DFT results

When the gas-phase dissociation MoHCl2⁺ → MoCl2 + H⁺ is calculated with ωB97M-V//ωB97X-D3(BJ) (remark: not checked against measurements), the dissociation energy at 0 K is 7.08 eV.
When the gas-phase dissociation SiMe3(NC4H8)⁺ → SiMe3⁺ + NC4H8 (ligand: pyrrolidino) is calculated with ωB97M-V//ωB97X-D3(BJ) (remark: not checked against measurements), the dissociation energy at 0 K is 2.91 eV.